DFT results

At the r²SCAN on HSE06 geometries level, the Zn_Si-Zn_Si associate in Si (charge -1, spin 1/2, about C2h symmetry, nucleus: Si with 4 Si at 2.33 to 2.36 Å, 2.33 Å from the atom with the most spin, mean of 4 alike) (remark: probably depends on the cell's size) shows a Voronoi atomic spin population ρ of 0.004 electrons.